DFT (r2SCAN) run on tetragonal ScMg2H7 (space group I4/mmm, No. 139) finished: net magnetic moment = 0.0 μB per atom
derived from G0W0 with the Bethe-Salpeter equation (from r2SCAN) run on tetragonal Ba(NH2)2 (space group I4mm, No. 107) finished: calculated mismatch between the optical gap and 3.9 eV = 0.10 eV
r2SCAN+U run on LiCrTcO4 (space group Cmc21) finished: formation energy = -2.1 eV per atom
DFT (r2SCAN) run on cubic Gd3InN (space group Pm-3m, No. 221) finished: shear modulus = 60.1 GPa, Young's modulus = 146 GPa
DFT (r2SCAN) run on tetragonal Li2MnRhP2 (space group P4/nmm, No. 129) finished: largest atomic moment = 3.54 μB, magnetisation = 0.00 T, size of the spin polarisation at Fermi level = 0.0 %, lead of parallel spins over the best other order = -469.5 meV per magnetic atom
hybrid DFT (HSE06) run on tetragonal Pb5Bi2O8 (space group P4mm, No. 99) finished: calculated band gap = 1.8 eV
DFT (r2SCAN) run on rhombohedral Li3Sc3As4 (space group R-3m, No. 166) finished: density = 4.28 g/cm³, cohesive energy = 4.08 eV/atom, states at Fermi level = 0.08 per eV per atom
DFT (r2SCAN) run on tetragonal OsInGa2 (space group P42/mnm, No. 136) finished: net magnetic moment = 0.0 μB per atom
DFT (r2SCAN) run on hexagonal Ra2FeMoO6 (space group P63mc, No. 186) finished: density = 8.10 g/cm³, cohesive energy = 5.50 eV/atom
r2SCAN+rVV10 run on Ba2Bi2Se2S3 (space group Amm2) finished: volume = 30 Å³ per atom
r2SCAN+rVV10 run on RbPaSe3 (space group I4/mcm) finished: formation energy = -1.6 eV per atom
r2SCANh run on orthorhombic Na2MnO2 (space group Immm, No. 71) finished: formation energy = -1.7 eV per atom
hybrid DFT (HSE06) run on Li2FeN2 (space group Ibam) finished: calculated band gap = 1.0 eV
DFT (r2SCAN) run on antiperovskite Ho3InN finished: density = 9.59 g/cm³, states at Fermi level = 0.37 per eV per atom
r2SCAN+U run on tetragonal MnV3O4 (space group I4/mmm, No. 139) (remark: the magnetic order is undecided) finished: net magnetic moment = 0.0 μB per atom
DFT (r2SCAN) run on BaMg2TeO6 (space group P-31c) finished: net magnetic moment = 0.0 μB per atom
DFT (r2SCAN) run on tetragonal Ti2VMnOs4 (space group P4/mmm, No. 123) finished: largest atomic moment = 3.49 μB, magnetisation = 0.40 T, size of the spin polarisation at Fermi level = 60 %, lead of parallel spins over the best other order = 19 meV per magnetic atom
r2SCAN+rVV10 run on Rb2CuInCl6 (space group Fm-3m) finished: density = 3.71 g/cm³, energy above competing phases = 13 meV/atom, cohesive energy = 3.31 eV/atom
r2SCAN+U run on triclinic NaNiRuO4 (space group P-1, No. 2) finished: net magnetic moment = 0.0 μB per atom
an optimally tuned hybrid (PBE-based, with a spin-orbit correction) run on Rb2Be2Si2O7 (space group Pnn2) finished: calculated excess of the least direct gap over the band gap, by the optimally tuned hybrid = 0.00 eV
vdW-DF3-opt2 run on triclinic Ge3Sb2As2Te3 (space group P1, No. 1) finished: net magnetic moment = 0.0 μB per atom
r2SCAN+rVV10 run on orthorhombic Cs2Tl3I5Br2 (space group Pmmm, No. 47) finished: density = 5.56 g/cm³, energy above competing phases = 43 meV/atom, cohesive energy = 2.59 eV/atom
DFT-PBE run on Na2ZnH4 (space group Fddd) finished: density = 2.09 g/cm³, energy above competing phases = -23 meV/atom, cohesive energy = 1.92 eV/atom
DFT (r2SCAN) run on monoclinic ordered NiTe0.5Se1.5 (space group P21, No. 4), non-spin-polarized finished: bulk modulus = 87 GPa
DFT (r2SCAN) run on monoclinic VMn2B3 (space group C2/c, No. 15) finished: density = 6.17 g/cm³, cohesive energy = 5.51 eV/atom, states at Fermi level = 0.40 per eV per atom
r2SCAN+rVV10 run on Cu2BeI4 (space group I-4) finished: volume = 28 Å³ per atom
r2SCAN+U run on Li2Fe4O7 (space group P1) finished: largest atomic moment = 3.94 μB, magnetisation = 0.00 T, lead of parallel spins over the best other order = -125 meV per magnetic atom
DFT (r2SCAN) run on LiScCl2 (space group P63/mmc) finished: calculated band gap = 0.4 eV
r2SCANh run on monoclinic ordered Mg0.8Zn0.2O (space group C2/m, No. 12) finished: volume = 9 Å³ per atom
r2SCAN+U+rVV10 run on orthorhombic Tl2FeCl5 (space group Cmcm, No. 63) finished: density = 4.68 g/cm³
TASK run on half-Heusler TiPdSn finished: calculated excess of the least direct gap over the band gap in TASK = 0.73 eV
a learned potential, on a structure that the potential relaxed and DFT didn't run on monoclinic Rb4PdC16Br6 (space group Pm, No. 6) finished: volume by a learned potential, on a structure that it relaxed and DFT didn't = 19.34 Å³ per atom, formation energy by a learned potential, on a structure that it relaxed and DFT didn't = -0.619 eV per atom, energy above rivals by a learned potential, on a structure that it relaxed and DFT didn't = 30 meV per atom